Computed values

When Ti6AlSi (P-6m2) is calculated with PET-OMat-S (machine-learned potential), the elastic stiffness coefficient c11 is 120.3 GPa, the elastic stiffness coefficient c12 is 157.1 GPa, the elastic stiffness coefficient c13 is 84.28 GPa, the elastic stiffness coefficient c33 is 205.2 GPa and the elastic stiffness coefficient c44 is 59.89 GPa.

We ran PET-OMAD-S+D3(BJ) (machine-learned potential) on NaLiZnS2 (P3m1) and found that its volume is 17 A^3/atom.

We ran r²SCAN on chalcopyrite AgGaSe2 (I-42d) and found that its enthalpy of formation is -0.5 eV/atom. When AgGaSe2 (I-42d) is measured, the formation enthalpy is -239.4 kJ/mol (298 K, EMF).

We ran r²SCAN on BaRuTe (P-6m2) and found that its density is 6.973 g/cm^3, its mean nearest-neighbour (NN) spacing is 2.926 Å, its a-axis length is 4.485 Å, its unit-cell edge length c is 5.004 Å and its mean bond length between the Ru site and its 3 nearest neighbours is 2.589 Å.